Computed values

## TiWS2Se2 (P-3m1), on the lattice of NbWS2Se2
HLE17 results
calculated bandgap: 0.00 eV

## beta-SnS (Cmcm), +0.8% uniaxial strain along [010]
HSEsol results
calculated bandgap: 0.49 eV
lab value: unstrained SnS (orthorhombic): band gap 1.09 eV (indirect, bulk)

## xenon(IV) fluoride (I4/m), at 2 GPa
DD-r²SCANH results
calculated bandgap: 7.32 eV

## ScYO3 (R-3)
HSE06 results
calculated bandgap: 6.09 eV
lab value: ScYO3 (phase not stated): band gap 5.8 eV (film, co-sputtered on Ge)

## C8H20Cu2I2N4S4 (P-1), at 1 GPa
HSE06+D3(BJ) results
remark: doubtful: the cell may not be fully relaxed
calculated bandgap: 3.21 eV

## CdHg3Mg4S2Se6 (Cm), +2% uniaxial strain along [010], other dimensions held
N12-SX results
calculated bandgap: 1.10 eV

## CsK2InBr4 (I4/mmm)
HSE06 results
calculated bandgap: 3.42 eV

## C18H10Cl2As2O4 (P21/c)
r²SCAN+rVV10 results
calculated bandgap: 0.00 eV

## B3AlNP3 (Amm2)
HSE06 results
calculated bandgap: 1.15 eV

## CoRu2Al2 (Imm2)
mBEEF results
calculated bandgap: 0.00 eV

## TbLiS2 (R-3m)
HSE06 results
calculated bandgap: 2.49 eV

## Cu2In5GaP4S4 (I-42m)
HSE06 results
calculated bandgap: 1.25 eV

## cubic sodium tetraselenoantimonate, at 1.5 GPa
HSE06@PBE results
calculated bandgap: 1.69 eV

## NaAgBaFeV2O8 (P3m1), +2% biaxial strain in the (0001) plane
HSE06 results
remark: doubtful: a missing or small moment may come from starting with too little spin, or none
calculated bandgap: 3.07 eV

## VCdI4 (C2/m)
LDA results
calculated bandgap: 0.20 eV

## Tl2ZnF4 (I4/mmm), -1% biaxial strain in the (001) plane
HSE06 results
calculated bandgap: 4.85 eV

## BaCdGeS4 (P21/m)
DSH results
calculated bandgap: 3.53 eV
lab value: BaCdGeS4 (orthorhombic, Fdd2): band gap 2.58 eV

## ScTaNb (P3m1)
sX-LDA results
calculated bandgap: 0.00 eV

## Co3Ga (Pm-3m), +2% biaxial strain in the (001) plane, other dimensions held
PBEsol+SOC results
calculated bandgap: 0.00 eV

## ScGaO3 (C2/c)
r²SCANh results
calculated bandgap: 5.04 eV

## lutetium sesquiselenide (R-3m)
r²SCAN+D3(BJ) results
calculated bandgap: 2.04 eV

## 6H-carborundum
HSE06 results
calculated bandgap: 2.94 eV
lab value: band gap 3.0 eV (6H, indirect)

## Nb2V3Pt (Cmmm)
PBEsol results
calculated bandgap: 0.00 eV

## Cd2ZnS2Se (P3m1)
PBEsol results
calculated bandgap: 0.59 eV

## gray arsenic
r2SCAN results
calculated bandgap: 0.00 eV
lab value: As (amorphous): band gap 1.18 eV (300 K)

## C3H3BrN2O3 (P21/m)
SCAN+rVV10 results
calculated bandgap: 3.16 eV

## Y2RuZnC (P4/mmm), -2% biaxial strain in the (100) plane
PBEsol+DMFT results
calculated bandgap: 0.00 eV

## D0a NbPt3, -1% biaxial strain in the (001) plane
r2SCAN results
calculated bandgap: 0.00 eV

## Al4PAsSb2 (Cm), +3% uniaxial strain along [001]
RS-DDH results
calculated bandgap: 1.33 eV

## Mg2Cd2S3Se (R-3m)
HSE06 results
calculated bandgap: 1.29 eV

## Y4In3GaO12 (P-1)
SCAN results
calculated bandgap: 3.45 eV

## Mg3CdSn2Se6 (P4mm)
r2SCAN results
calculated bandgap: 0.00 eV